Formula, Space group, Functional, Remark, Energy of formation [eV per atom]
ZnSiSe3, R3c, MACE-MPA-0 (machine-learned potential), -, -0.24
SnCoCuAg, R3m, AM05, doubtful: it includes the strain energy of another functional's geometry, 0.14